First-principles data

The point defect Cu(i)^{×} in WTaSSe3 (P-3m1, trigonal) (36-atom cell, from the pure elements) was studied in PET-MAD-S 1.6 (machine-learned potential) (remark: doubtful: it includes the strain energy of another functional's geometry), where its formation enthalpy equals 0.49 eV.

Within HSE06 hybrid DFT, a (111) thin film of vanadium (about 8 Å thick, with W for the outermost V) is found to have a work function Φ of 4.09 eV.